DFT results

We ran PET-OMat-S (machine-learned potential) on Sb_Ge in rhombohedral cesium germanium bromide (1 of 7 replaced) and found that its energy of substitution is 0.90 eV.

When Al_Zn (6-fold site) in hexagonal Zn2Mn3O8 (P63mc) (1 of 4 replaced) is calculated with PBE (remark: doubtful: it includes the strain energy of another functional's geometry), the energy of substitution is -3.70 eV.

When Cl_Se in a sheet of GePtS2Se2 (1 of 12 replaced) is calculated with PBE (remark: doubtful: it includes the strain energy of another functional's geometry), the energy of substitution is 0.10 eV.

We ran SCAN on Ag_Mg (6-fold site) in α-magnesium bismuthide (1 of 18 replaced) (remark: doubtful: it includes the strain energy of another functional's geometry) and found that its energy of substitution is 1.28 eV.

When Sb_Nb in trigonal NbWS3Te (P3m1) (1 of 4 replaced) is calculated with SevenNet-l3i5 (machine-learned potential) (remark: doubtful: it includes the strain energy of another functional's geometry), the energy of substitution is 2.97 eV.

We ran PBE on Rb_Cs in hcp cesium (1 of 36 replaced) and found that its energy of substitution is 0.00 eV.

We ran PBEsol on Ge_Ga (site 3 of 5) in triclinic Ga5AlAs4Sb2 (P1) (1 of 10 replaced) (remark: doubtful) and found that its energy of substitution is 0.83 eV.

When Ga substituting for Ni in PtNiAl3 (P3m1) (1 in 6) is calculated with SevenNet-0 (machine-learned potential), the energy of substitution is 1.39 eV.